Computed values

Ba3Ta4O12 [Im-3m] by DFT-r2SCAN -> shear modulus 120 GPa, Young's modulus E 301 GPa, Poisson's ratio 0.25, density 8.33 g/cc, B 204 GPa, universal anisotropy factor A_U 0.23
Li2MgMnF6 [R3] by DFT-HSE06 -> computed E_g^dir 5.99 eV
Rb3Ag2MnBr8 [P-3m1] by DFT-HSE06 -> computed band gap E_g 0.0 eV
YRhGa3 [Pm-3m] by DFT-r2SCAN -> n(Y 4d) per atom summed over filled states 2.3, DOS-weighted average of E − E_F over occupied Y 4d states -2.77 eV, n(Rh 4d) per atom summed over filled states 8.3, DOS-weighted average of E − E_F over occupied Rh 4d states -2.80 eV, n(Ga 4s) per atom summed over filled states 1.1, DOS-weighted average of E − E_F over occupied Ga 4s states -6.75 eV
SnTe2 [I-42d] by r2SCAN with spin–orbit coupling -> SO split-off energy 0.75 eV, spin splitting of the valence band 11 meV, VB spin-splitting coefficient α 0.38 eV Å, spin-splitting energy ΔE (CB) 13 meV
Ca3AlP3 [Cmce] by DFT-r2SCAN -> pressure derivative of the band gap -24.4 meV/GPa, computed change in band gap per unit volumetric strain 1.43 eV, computed direct band gap deformation potential ∂E_g,dir/∂ln V 1.43 eV, B 58.4 GPa
NaBi2OsO6 [R3] by DFT-r2SCAN -> V/N 14 Å³/atom
Ba2MgAl2As4 [C2/m] by r2SCAN+rVV10 -> K/G 1.73, longitudinal acoustic velocity 4.35 km/s, transverse speed of sound 2.49 km/s, average sound velocity 2.77 km/s, Debye characteristic temperature 280 K, amorphous limit of the lattice thermal conductivity 0.60 W/(m K)
VCoRhZn [F-43m] by DFT-r2SCAN -> d_NN(Co–Zn) 2.54 Å, d_NN(V–Co) 2.54 Å, d_NN(V–Rh) 2.54 Å
avogadrite (KBF4) by DFT-r2SCAN -> band gap E_g neglecting spin-orbit coupling (r2SCAN) 9.23 eV
Cu3Fe4CmO12 [Im-3] by r2SCAN+U -> absolute local spin moment on Fe including SOC 3.91 μ_B, magnitude of the Cm spin magnetic moment with spin-orbit coupling 6.40 μ_B
Na3NdTb2Se6 [C2/m] by r2SCAN+rVV10 -> splitting of the top two valence bands 0.00 eV